{"compound": "Cd3Zn5Te8", "space_group": "R3m", "system": "neutral Te vacancy (site 1 of 8), 48-atom cell, from the pure elements", "method": "HSE06", "formation energy E_f [eV]": 3.26}
{"compound": "cubic intermetallic V2CrMn", "space_group": "Fm-3m", "system": "neutral nitrogen at an interstitial site, 32-site supercell, all Δμ = 0 relative to the elemental phases", "method": "PBEsol", "formation energy E_f [eV]": -1.03}
{"compound": "orthorhombic SnAl2O4 (tin aluminum oxide)", "space_group": "Ama2", "system": "neutral oxygen vacancy (site 1 of 3), 42-site supercell, all Δμ = 0 relative to the elemental phases", "method": "GAM", "remark": "doubtful: it includes the strain energy of another functional's geometry", "formation energy E_f [eV]": 5.52}
{"compound": "cubic intermetallic ZnIn2", "space_group": "Fm-3m", "system": "neutral antisite zinc on the indium sublattice, 24-atom supercell, Zn-rich conditions", "method": "PBEsol", "formation energy E_f [eV]": 0.32}
{"compound": "rhombohedral intermetallic Nb7Rh", "space_group": "R-3m", "system": "neutral niobium vacancy (site 1 of 3), 32-atom supercell, Rh-rich conditions", "method": "r2SCAN", "formation energy E_f [eV]": 3.27}
{"compound": "Mo2CoNi", "space_group": "I4/mmm", "system": "neutral Ni vacancy, 32-atom cell, from the pure elements", "method": "SevenNet-l3i5 (machine-learned potential)", "formation energy E_f [eV]": 1.88}
{"compound": "monoclinic In3Al3As2Sb4", "space_group": "Cm", "system": "neutral aluminum vacancy (next to 1 As and 3 Sb), 36-site supercell, all Δμ = 0 relative to the elemental phases", "method": "SevenNet-0 (machine-learned potential)", "formation energy E_f [eV]": 1.07}
{"compound": "orthorhombic barium sulfate (BaSO4)", "space_group": "Pnma", "system": "neutral oxygen vacancy (site 2 of 3), 48-site supercell, all Δμ = 0 relative to the elemental phases", "method": "OFR2", "remark": "doubtful: it includes the strain energy of another functional's geometry", "formation energy E_f [eV]": 2.66}
{"compound": "HfPtNi4", "space_group": "F-43m", "system": "neutral Ni vacancy, 24-atom cell, from the pure elements", "method": "SevenNet-l3i5 (machine-learned potential)", "formation energy E_f [eV]": 0.97}
{"compound": "PtSnNb2S8 (platinum tin niobium sulfide)", "system": "neutral sulfur vacancy (site 1 of 8) in a sheet, 36-site supercell, all Δμ = 0 relative to the elemental phases", "method": "PBEsol", "formation energy E_f [eV]": 1.68}
{"compound": "trigonal ordered WS0.5Se1.5", "space_group": "P3m1", "system": "neutral interstitial tungsten, 48-site supercell, all Δμ = 0 relative to the elemental phases", "method": "r2SCAN+rVV10", "formation energy E_f [eV]": 5.62}
{"compound": "tetragonal intermetallic Ca8PdAu5", "space_group": "I-4", "system": "neutral hydrogen at an interstitial site, 28-site supercell, all Δμ = 0 relative to the elemental phases", "method": "r2SCAN", "formation energy E_f [eV]": -0.30}
{"compound": "orthorhombic intermetallic TaCuGaAl", "space_group": "Pmmm", "system": "neutral tantalum vacancy, 32-site supercell, all Δμ = 0 relative to the elemental phases", "method": "PBEsol", "formation energy E_f [eV]": 0.95}
{"compound": "MnPt3Ni8", "space_group": "P2/m", "system": "neutral Pt vacancy (next to 12 Ni), 24-atom cell, from the pure elements", "method": "HSE06", "remark": "doubtful: it includes the strain energy of another functional's geometry", "formation energy E_f [eV]": 2.32}
{"compound": "trigonal HfTi4NbN6 (hafnium titanium niobium nitride)", "space_group": "P3m1", "system": "neutral nitrogen vacancy (site 5 of 6), 48-site supercell, all Δμ = 0 relative to the elemental phases", "method": "r2SCAN", "formation energy E_f [eV]": 2.21}
{"compound": "cubic ordered NaBr0.25I0.75", "space_group": "Pm-3m", "system": "neutral bromine vacancy, 32-site supercell, all Δμ = 0 relative to the elemental phases", "method": "r2SCAN", "formation energy E_f [eV]": 4.50}